formula	case	functional	vertical offset of Ag above the highest atoms of the clean substrate [Å]	Δr(Ag) relative to the lattice site [Å]	shortest Ag–Si distance [Å]	shortest Ag–Ti distance [Å]	Bader charge on Ag [e]	maximum host-atom displacement [Å]
single Ag_Si substitutional defect in the first atomic layer of C54-TiSi2(131) with mixed Si/Ti termination	axes a < b < c	rev-vdW-DF2	0.55	0.55	2.75	2.76	-0.52	0.11